Computed values

At the TM level, Pt₃ZrSr₂Sb₄ (P4̄m2, tetragonal) (+1.2% (001) biaxial strain) shows a density of states within about 0.2 eV of the Fermi energy of 0.439 states/eV per atom, an energy relative to the unstrained structure of 2.011 meV atom⁻¹ and an average in-plane normal stress (+ tensile, − compressive) of 1.149 GPa. According to DFT (LDA), Mn₆BSi₂ (P6̄2m, hexagonal) (without spin polarization) has a density of states within about 0.2 eV of the Fermi energy of 1.703 states/eV per atom. According to DFT-HSE06, TiO (titanium(II) oxide) (P6̄2m, hexagonal) has a density of states within about 0.2 eV of the Fermi energy of 0.058 states/eV per atom. At the DFT (LDA) level, Hf2ZrSe4Te2 (P-3m1) (+0.5% biaxial strain in the (0001) plane) shows a density of states within about 0.2 eV of the Fermi energy of 0.180 states/eV per atom. According to DFT (LDA), AlAg₅NiRu (Pmm2, orthorhombic) has a density of states within about 0.2 eV of the Fermi energy of 0.821 states/eV per atom, a spin polarization ratio near the Fermi energy of -14.23 % and a maximum atom-resolved spin moment of 0.301 μ_B. At the AM05 level, AuY (Cmcm, orthorhombic) shows a density of states within about 0.2 eV of the Fermi energy of 0.734 states/eV per atom and a mean Fermi speed of 3.723 10⁵ m/s. According to DFT (LDA), La2Ag3AlSn4 (P-4m2) has a density of states within about 0.2 eV of the Fermi energy of 0.255 states/eV per atom. According to r2SCAN+SOC, Al₅Pt₂Ti (I4/mmm, tetragonal) (+2.4% strain along the [100] axis, no transverse cell relaxation) has a density of states within about 0.2 eV of the Fermi energy of 0.288 states/eV per atom. According to mBEEF, Pt2Ag3 (I4/mmm) has a density of states within about 0.2 eV of the Fermi energy of 0.446 states/eV per atom. At the DFT-r2SCAN level, GaAlTi₆N₂ (Amm2, orthorhombic) shows a density of states within about 0.2 eV of the Fermi energy of 0.563 states/eV per atom. At the r2SCAN+rVV10 level, ZrSi (zirconium monosilicide) (Cmmm, orthorhombic) shows a density of states within about 0.2 eV of the Fermi energy of 0.408 states/eV per atom and a mean Fermi speed of 4.745 10⁵ m/s. According to optB86b-vdW, Cr2HgN (Pmmn) has a density of states within about 0.2 eV of the Fermi energy of 0.748 states/eV per atom, a spin polarization ratio near the Fermi energy of -13.96 % and a maximum atom-resolved spin moment of 2.451 μ_B.